DFT results

PtPd2MgO6 (space group Cmmm) was studied in DFT (r2SCAN), where its per-axis rms displacement of Mg atoms from equilibrium at 298 K equals 0.094 Å, its per-axis rms displacement of Pd atoms from equilibrium at 298 K equals 0.053 Å, its per-axis rms displacement of Pt atoms from equilibrium at 298 K equals 0.054 Å and its per-axis rms displacement of O atoms from equilibrium at 298 K equals 0.069 Å.
Within HSE06 with spin–orbit coupling, conduction electrons in AuYBaTe2Se (space group Cmcm) is found to have a Seebeck coefficient at 600 K and a carrier concentration of 1e+18 cm⁻³ of -534 μV/K, a Seebeck coefficient at 600 K and a carrier concentration of 1e+19 cm⁻³ of -338 μV/K, a Seebeck coefficient at 600 K and a carrier concentration of 1e+20 cm⁻³ of -160 μV/K and a Seebeck coefficient at 600 K and a carrier concentration of 1e+21 cm⁻³ of -53 μV/K.
Within DFT (r2SCAN), PdZnF6 (space group R-3) is found to have a highest lattice vibrational frequency of 654 1/cm, a highest zone-center longitudinal optical phonon frequency of 646 1/cm, a DOS-weighted average phonon frequency ωav of 301 1/cm, a TD derived from the average phonon frequency of 578 K, a maximum phonon gap of 178 1/cm and a zero-point vibrational energy of 56.0 meV per atom.
Within DFT (r2SCAN), Eu2SiS4 (space group P21/m) is found to have a calculated VBM–CBM gap of 0.3 eV.
AuPClF3 (space group Pnma) was studied in r2SCAN+rVV10, where its mean phonon frequency ⟨ω⟩ for Au atoms equals 82 1/cm, its mean phonon frequency ⟨ω⟩ for P atoms equals 540 1/cm, its mean phonon frequency ⟨ω⟩ for Cl atoms equals 168 1/cm and its mean phonon frequency ⟨ω⟩ for F atoms equals 362 1/cm.
CdI2-type SiS2 (space group P-3m1) (at 300 K) was studied in r2SCAN+rVV10, where its lattice thermal conductivity κL equals 25 W m⁻¹ K⁻¹, its lattice thermal conductivity κ_pure of isotopically pure material equals 25 W m⁻¹ K⁻¹, its lattice contribution to the thermal conductivity with 100 nm grains equals 16 W m⁻¹ K⁻¹, its phonon thermal diffusivity Dph equals 13 mm²/s, its ρc_v equals 1.88 MJ/(m³ K) and its heat-capacity-weighted relative anharmonic linewidth (% of phonon frequency) equals 1.0.
Within DFT (r2SCAN), ZrAl2Y2Ba5O13 (space group P63/mmc) is found to have an enthalpy of formation of -3.4 eV/atom.
Conduction electrons in YAsTe (space group Pnma) was studied in HSE06 with spin–orbit coupling, where its Seebeck coefficient at 900 K and a carrier concentration of 1e+18 cm⁻³ equals -42 μV/K, its Seebeck coefficient at 900 K and a carrier concentration of 1e+19 cm⁻³ equals -42 μV/K, its Seebeck coefficient at 900 K and a carrier concentration of 1e+20 cm⁻³ equals -47 μV/K and its Seebeck coefficient at 900 K and a carrier concentration of 1e+21 cm⁻³ equals -54 μV/K.